Compound & Symmetry & Functional & Formation energy per atom [eV per atom] \\
\hline
BaBi2S3O3 & Cm & SevenNet-0 (machine-learned potential) & -0.8 \\